Calculated properties

Compound & Space group & Case & Functional & Direction-averaged lattice thermal conductivity at 600 K from the phonon BTE with a machine-learning interatomic potential [W/m-K] & Maximum directional lattice thermal conductivity κ$_{lat}$ at T = 600 K (BTE with MLIP force constants) [W/m-K] & Boltzmann-transport lattice thermal conductivity κ$_l$ along the poorest-conducting direction at 600 K from a machine-learned force field [W/m-K] & Lattice thermal conductivity anisotropy ratio κ$_{max}$/κ$_{min}$ at 600 K (BTE, machine-learned potential) & κ$_L$,avg (600 K, isotopically pure, BTE, MLIP) [W/m-K] & Phonon ⟨Γ/ω⟩ at 600 K (MLIP, BTE) [%] \\
\hline
Y$_2$O$_2$(O$_2$) & C2/m & temperature: 600 & Boltzmann equation in PET-MAD, on a structure that the potential relaxed and DFT didn't & 7.86 & 8.62 & 6.68 & 1.29 & 7.86 & 3.00 \\